a-InGaZnO4 model prepared by cooling at 3 K/ps, Ga atom (bonded to 5 O; 3.67 Å from the defect) at interstitial H (charge -1; as H on metal; nearest metals Zn at 1.6 Å, Ga at 2.0 Å, Zn at 2.2 Å, Zn at 2.8 Å and Ga at 2.9 Å)
functional: LAK on r2SCAN geometries
remark: such values missed their lab check; a learned potential made the glass; usually not the lowest form at this charge
quadrupole coupling C_Q of ⁷¹Ga: 28.2 MHz